Computed values

G₀W₀@r²SCAN, with the vacuum from r²SCAN predicts that the (10-10) surface of NaTlF4 [P63mc] has an ionisation energy by G0W0 of 11.12 eV and an electron affinity by G0W0 of 5.47 eV. band alignment in G0W0 (on r²SCAN's bands) predicts that the orthorhombic Cs2LiAlAs2 (010) surface [Ibam, #72] has an ionisation energy by G0W0 of 2.25 eV and an electron affinity by G0W0 at the most stable face of -0.34 eV.